DFT results

Within r2SCAN on HSE06 geometries, F on O's site next to interstitial F in monoclinic HfO2 (P21/c) (charge -1, spin 1/2, on the O site with 3 Hf at a mean 2.08 Å, about C1 symmetry, nucleus: O with 4 Hf at 2.13 to 2.23 Å, 2.23 Å from the atom with the most spin) (remark: in a test radical the isotropic part was over 25% off the all-electron value) is found to have a ¹⁷O A$_{iso}$ of -7.84 MHz and a ¹⁷O dipolar hyperfine coupling T (A∥ = a$_{iso}$ + 2T) of -4.05 MHz.

$\mathrm{V_{O}}$ in bixbyite Y$_2$O$_3$ (charge -1, spin 1/2, about C1 symmetry, nucleus: O with 4 Y at 2.24 to 2.30 Å, 4.32 Å from the atom with the most spin) was studied in PBEsol on HSE06 geometries, where its ¹⁷O A$_{iso}$ equals -6.54 MHz, its ¹⁷O dipolar hyperfine coupling T (A∥ = a$_{iso}$ + 2T) equals -1.54 MHz, its C$_Q$(¹⁷O) equals -0.76 MHz and its Voronoi spin population of the atom equals 0.032 electrons.

The $\mathrm{V_{Mg}}$–$\mathrm{H_{i}}$ center in MgO (charge 0, spin 1/2, about C4v symmetry, nucleus: O with 5 Mg at 2.02 to 2.06 Å, 3.05 Å from the atom with the most spin, mean of 4 alike) was studied in HSE (remark: HSE06, which gave the structure, may spread the hole too far), where its ¹⁷O A$_{iso}$ equals -2.64 MHz, its ¹⁷O dipolar hyperfine coupling T (A∥ = a$_{iso}$ + 2T) equals -4.80 MHz, its C$_Q$(¹⁷O) equals 0.80 MHz, its asymmetry of the EFG tensor equals 0.77, its Voronoi spin population of the atom equals 0.027 electrons and its atomic s spin population ρ$_s$ (PAW sphere) equals 0.001 electrons.

Ti on Zr's site in monoclinic ZrO2 (P21/c) (charge -2, spin 1, about C1 symmetry, nucleus: O with 3 Zr at 2.11 to 2.19 Å and 1 Ti at 2.31 Å, 2.31 Å from the atom with the most spin) was studied in r2SCAN on HSE06 geometries (remark: in a test radical the isotropic part was over 25% off the all-electron value), where its ¹⁷O A$_{iso}$ equals 0.14 MHz and its ¹⁷O dipolar hyperfine coupling T (A∥ = a$_{iso}$ + 2T) equals 0.53 MHz.

Within r2SCAN on HSE06 geometries, the $\mathrm{C_{Al}}$–$\mathrm{V_{Al}}$ center in corundum (Al$_2$O$_3$) (charge -1, spin 1/2, about C1 symmetry, nucleus: O with 4 Al at 1.86 to 2.05 Å, 2.32 Å from the atom with the most spin) (remark: in a test radical the isotropic part was over 25% off the all-electron value) is found to have a ¹⁷O A$_{iso}$ of -28.3 MHz and a ¹⁷O dipolar hyperfine coupling T (A∥ = a$_{iso}$ + 2T) of -21.0 MHz.

Within r2SCAN on HSE06 geometries, $\mathrm{Cu_{Ti}}$ in rutile TiO$_2$ (No. 136) (charge -2, spin 1/2, about C2h symmetry, nucleus: O with 2 Ti at 1.85 to 1.94 Å and 1 Cu at 1.97 Å, 1.97 Å from the atom with the most spin, mean of 2 alike) (remark: in a test radical the isotropic part was over 25% off the all-electron value) is found to have a ¹⁷O A$_{iso}$ of -44.4 MHz and a ¹⁷O dipolar hyperfine coupling T (A∥ = a$_{iso}$ + 2T) of -14.4 MHz.

Within DD-PBE0 on HSE06 geometries, $\mathrm{Au_{Si}}$ in alpha-quartz SiO$_2$ (charge +1, spin 1, about C1 symmetry, nucleus: O with 2 Si at 1.60 to 1.62 Å, 4.21 Å from the atom with the most spin) is found to have a ¹⁷O A$_{iso}$ of -0.57 MHz, a ¹⁷O dipolar hyperfine coupling T (A∥ = a$_{iso}$ + 2T) of -3.19 MHz, a C$_Q$(¹⁷O) of -4.95 MHz and a Voronoi spin population of the atom of 0.032 electrons.

The $\mathrm{N_{O}}$–$\mathrm{Si_{In}}$ center in bixbyite In$_2$O$_3$ (No. 206) (charge +1, spin 1/2, on the In site with 6 O at a mean 2.19 Å, about C1 symmetry, nucleus: O with 1 Si at 1.68 Å and 2 In at 2.44 to 2.45 Å, 2.86 Å from the atom with the most spin) was studied in DD-PBE0 on HSE06 geometries (remark: this charge is never the stable one), where its ¹⁷O A$_{iso}$ equals -5.30 MHz, its ¹⁷O dipolar hyperfine coupling T (A∥ = a$_{iso}$ + 2T) equals -4.48 MHz, its C$_Q$(¹⁷O) equals -4.61 MHz and its Voronoi spin population of the atom equals 0.024 electrons.

Within HSE, the $\mathrm{Li_{Zn}}$–$\mathrm{N_{O}}$ center in InGaZnO$_4$ (No. 10) (Ga and Zn ordered in rows, charge +3, spin 1/2, on the O site with 2 Ga and 2 Zn at a mean 1.99 Å, about C1 symmetry, nucleus: O with 1 N at 1.38 Å and 2 Ga at 2.00 to 2.11 Å, 1.38 Å from the atom with the most spin) is found to have a ¹⁷O A$_{iso}$ of -11.8 MHz, a ¹⁷O dipolar hyperfine coupling T (A∥ = a$_{iso}$ + 2T) of -20.1 MHz, a C$_Q$(¹⁷O) of -12.1 MHz, an asymmetry of the EFG tensor of 0.72, a Voronoi spin population of the atom of 0.102 electrons and an atomic s spin population ρ$_s$ (PAW sphere) of 0.002 electrons.

$\mathrm{V_{La}}$ in hexagonal La$_2$O$_3$ (charge 0, spin 1/2, about C1 symmetry, nucleus: O with 4 La at 2.37 to 2.49 Å, 3.76 Å from the atom with the most spin) was studied in PBEsol on HSE06 geometries (remark: a lower, rearranged state exists; the state is in doubt), where its ¹⁷O A$_{iso}$ equals -2.43 MHz, its ¹⁷O dipolar hyperfine coupling T (A∥ = a$_{iso}$ + 2T) equals -4.03 MHz, its C$_Q$(¹⁷O) equals -0.97 MHz and its Voronoi spin population of the atom equals 0.026 electrons.

Within PBEsol on HSE06 geometries, $\mathrm{N_{O}}$ in ZnO (charge 0, spin 1/2, about Cs symmetry, nucleus: O with 4 Zn at 1.96 to 1.98 Å, 3.27 Å from the atom with the most spin, mean of 2 alike) (remark: its structure isn't quite that of the measured centre) is found to have a ¹⁷O A$_{iso}$ of 1.52 MHz, a ¹⁷O dipolar hyperfine coupling T (A∥ = a$_{iso}$ + 2T) of -1.13 MHz, a C$_Q$(¹⁷O) of -0.31 MHz and a Voronoi spin population of the atom of 0.004 electrons.

$\mathrm{Al_{Ti}}$ in tetragonal SrTiO$_3$ (No. 140) (charge +1, spin 1, about C1 symmetry, nucleus: O with 1 Al at 1.89 Å, 1 Ti at 1.95 Å and 3 Sr at 2.77 to 2.82 Å, 2.61 Å from the atom with the most spin) was studied in PBEsol on HSE06 geometries (remark: some of the distortion may be the host's own), where its ¹⁷O A$_{iso}$ equals -5.95 MHz, its ¹⁷O dipolar hyperfine coupling T (A∥ = a$_{iso}$ + 2T) equals 6.71 MHz, its C$_Q$(¹⁷O) equals -0.49 MHz and its Voronoi spin population of the atom equals 0.170 electrons.

Within DD-PBE0 on HSE06 geometries, $\mathrm{Zn_{Ga}}$ in β-Ga$_2$O$_3$ (charge +1, spin 1, on the Ga site with 4 O at a mean 1.84 Å, about Cs symmetry, nucleus: O with 3 Ga at 1.87 to 2.03 Å, 2.37 Å from the atom with the most spin, mean of 2 alike) is found to have a ¹⁷O A$_{iso}$ of -27.5 MHz, a ¹⁷O dipolar hyperfine coupling T (A∥ = a$_{iso}$ + 2T) of -19.4 MHz, a C$_Q$(¹⁷O) of 1.38 MHz and a Voronoi spin population of the atom of 0.227 electrons.

Within r2SCAN on HSE06 geometries, the $\mathrm{O_{i}}$–$\mathrm{O_{i}}$ center in HfZrO$_4$ (No. 7) (polar orthorhombic phase, Hf and Zr in alternate (001) planes, charge +1, spin 1/2, about C1 symmetry, nucleus: O with 1 O at 1.43 Å, 1 Zr at 2.10 Å and 1 Hf at 2.13 Å, part of the defect, 2.58 Å from the atom with the most spin) (remark: this charge is never the stable one; in a test radical the isotropic part was over 25% off the all-electron value) is found to have a ¹⁷O A$_{iso}$ of -3.23 MHz and a ¹⁷O dipolar hyperfine coupling T (A∥ = a$_{iso}$ + 2T) of -7.36 MHz.

$\mathrm{V_{Si}}$ in Si$_2$N$_2$O (No. 36) (charge -3, spin 1/2, about C1 symmetry, nucleus: O with 2 Si at 1.61 to 1.67 Å, 2.73 Å from the atom with the most spin) was studied in HSE, where its ¹⁷O A$_{iso}$ equals -5.12 MHz, its ¹⁷O dipolar hyperfine coupling T (A∥ = a$_{iso}$ + 2T) equals -1.86 MHz, its C$_Q$(¹⁷O) equals -4.54 MHz, its asymmetry of the EFG tensor equals 0.40, its Voronoi spin population of the atom equals 0.009 electrons and its atomic s spin population ρ$_s$ (PAW sphere) equals 0.001 electrons.